DFT results

[DFT (PBEsol)] NaNCO in R3m, at 5 GPa: CBM effective mass = 0.62 m0
[DFT (PBEsol)] NaInO₂ (sodium indate) in R3̄m, -0.5% axial strain in the [0001] direction: CBM effective mass = 0.27 m0
[DFT-LDA] hexagonal zinc telluride in P6₃mc, pressure: 3 GPa: CBM effective mass = 0.09 m0; vs experimental value: ZnTe (cubic (Td), F-43m) at ambient pressure: electron mass = 0.12 m_e (single crystal)
[WC] rock-salt PbSe in Fm-3m, +4.5% uniaxial strain along [001]: CBM effective mass = 0.12 m0; vs experimental value: unstrained PbSe (Fm-3m): electron mass = 0.07 m_e (300 K)
[DFT (PBEsol)] BaPbMo₂O₈ in I4̄: CBM effective mass = 1.29 m0
[DFT (PBEsol)] CaBr₂ (calcium dibromide) in Pnnm, keeping the CaCl₂ lattice: CBM effective mass = 0.70 m0
[PW91] InAlO₃ in R3m, (0001) in-plane biaxial strain of -2.4%: CBM effective mass = 0.26 m0
[DFT (PBEsol)] K₄BeSb₂ in R3̄m: CBM effective mass = 0.25 m0
[DFT-LDA] BAlN₂ in P3m1: CBM effective mass = 0.49 m0
[DFT (PBEsol)] MgAl₂GeN₄ in I4̄, keeping the MgGa₂GeN₄ lattice: CBM effective mass = 0.25 m0
[LDA+SOC] antifluorite Li2Se in Fm-3m, +1% biaxial strain in the (001) plane: CBM effective mass = 0.38 m0
[optB86b-vdW] LiNbO2 in P63/mmc, at 16 GPa: CBM effective mass = 1.51 m0
[DFT (PBEsol)] GaAlN2 in P3m1, -1.2% biaxial strain in the (0001) plane: CBM effective mass = 0.24 m0
[DFT (PBEsol)] NaNbS₂ in P6₃/mmc, -0.5% axial strain in the [0001] direction: CBM effective mass = 0.55 m0
[DFT (r2SCAN)] wurtzite aluminium nitride, under biaxial strain of -2.25% in the (0001) plane, other dimensions fixed: CBM effective mass = 0.31 m0
[r²SCAN+rVV10] NaTlO₂ in R3̄m: CBM effective mass = 0.25 m0
[DFT (r2SCAN)] delafossite CuRhO₂ in R3̄m: CBM effective mass = 0.56 m0
[DFT (PBEsol)] PbZnS₂ in P4̄m2: CBM effective mass = 0.34 m0
[DFT (PBE)] rutile GeO2 in P42/mnm, at 8 GPa: CBM effective mass = 0.23 m0
[GLLB-SC] Ruddlesden-Popper Ba2SnO4 in I4/mmm, +0.8% uniaxial strain along [001]: CBM effective mass = 0.45 m0
[DFT (PBE)] ZnGeN₂ (zinc germanium dinitride) in R3̄m, under biaxial strain of +2.4% in the (0001) plane, other dimensions fixed: CBM effective mass = 0.51 m0
[DFT (PBEsol)] NaBiSe₂ in R3̄m: CBM effective mass = 0.16 m0
[GLLB-SC] zinc-blende gallium monophosphide in F4̄3m: CBM effective mass = 0.31 m0; vs experimental value: electron mass = 0.25 m_e (n-type, cyclotron mass, B along [100], pulsed-field cyclotron resonance)
[DFT-LDA] YGaN₂ in P3m1: CBM effective mass = 0.16 m0